DFT results

Q: What does DFT (r2SCAN) give for oxygen trapped by the aluminum vacancy in tetragonal CuAl2 [I4/mcm, tetragonal] (O coordinated by 3 Al)?
A: The O vibrational energy ħω (lowest of three modes, frozen host lattice) is 36 meV, the O LVM energy (middle of 3 modes, fixed host) is 65 meV and the ħω_max of the three O modes (fixed host) is 71 meV.

Task: estimate the rev-vdW-DF2 result for the band of the bend of OH bonded to Si (the highest in wavenumber of 4 such; one mode per cell) at the reacting site before the step O-H* + SiMe2(NMe2)2 → O-SiMe(NMe2)2* + CH4 on amorphous SiO2 with a surface OH density of 4.1 nm⁻² (supercell cross-section 1.5 nm²) (remark: such values missed their lab check in r2SCAN+rVV10; one small patch, and a learned potential made the glass).
Answer: harmonic frequency ω 1143 cm^-1